First-principles data

Q: What does DFT-PBEsol give for the H adatom on the (111) surface of Pt (Fm-3m) (unreconstructed, with the A step (close-packed, with a square microfacet), on the vicinal (557) surface with terraces 13.6 Å wide, one H per 8.3 Å of step, with H in the terrace's middle, bonded to 1 Pt of the terrace) (remark: not checked against measurements)?
A: The E − E(most stable terrace site) is 0.03 eV.

Task: estimate the PBE0-D3(BJ)//ωB97X-D3(BJ) result for the gas-phase dissociation AlH2(NHMe) → AlH(NHMe) + H (remark: not checked against measurements).
Answer: BDE at 0 K 3.43 eV

Q: What does r2SCAN+rVV10 give for AlMe3 adsorbed on fluorinated rutile GeO2(110), with 5.6 terminal F and 5.6 bridging F per nm² (coverage 0.93 per nm², reacted: split into AlCH3 (on F and O) and C2H6 (unbound), 2 Al-C bonds opened and 1 C-C bond formed) (remark: electrons probably enter the slab's conduction band, so it's sensitive to the cell and method)?
A: The shortest adsorbate–surface Al–O distance is 1.99 Å and the shortest adsorbate–surface Al–F distance is 1.74 Å.

Task: estimate the rev-vdW-DF2 result for the band of the symmetric Si-O stretch of OH bonded to Si (mixed with the Si-O stretch of OH bonded to Si; motion of the slab's own bonds; one mode per cell) on amorphous SiO2 slab bearing 4.1 OH per square nanometer of surface (1.5 nm² cell) (remark: one small patch, and a learned potential made the glass).
Answer: mean bond length ⟨r⟩ of the stretching bonds 1.634 Å

Q: What does PBE0-D3(BJ)//ωB97X-D3(BJ) give for the gas-phase reaction Si(CH3)3(OCH3) + Si(OH)(CH3)(OSiH3)2 → Si(CH3)(OSiH3)2(OSi(CH3)3) + CH3OH (second reactant: a molecular model of a silanol beside a methyl; surface modeled: a low-k organosilicate) (remark: not checked against measurements)?
A: The 298 K activation enthalpy for the singlet channel measured from the separated-reactant asymptote is 88.6 kJ/mol.

Task: estimate the DFT-r2SCAN result for an In atom (bonded to 5 O; 2.60 Å from the defect) at interstitial H (charge -1; as H on metal; nearest metals In at 1.8 Å, In at 2.6 Å, In at 3.2 Å, In at 3.4 Å and Ga at 3.4 Å) in amorphous indium gallium zinc oxide with an atomic ratio of In:Ga:Zn = 1:2:1 (remark: such values missed their lab check, which had only other elements; a learned potential made the glass; usually not the lowest form at this charge).
Answer: C_Q (e²qQ/h) of ¹¹⁵In 154 MHz and EFG asymmetry parameter η 0.69

Q: What does DFT-PBEsol give for the Σ29 (423)[11-2] symmetric tilt grain boundary in diamond-cubic C (remark: not checked against measurements)?
A: The σ_GB (grain boundary energy) is 3.997 J m⁻².

Task: estimate the RPBE ΔSCF on r2SCAN+rVV10 geometries result for a C atom (bonded to 3 H and C; C-C 1.54 Å) of intact adsorbed AlEt3 on clean CoSi2(111) surface with Si–Co–Si trilayer termination (coverage 0.91 per nm²) (remark: its lab check passed, but had no case like this; at best metastable, as a reacted form is lower).
Answer: C 1s core-level binding energy relative to E_F (calibrated against one experimental peak) 284.22 eV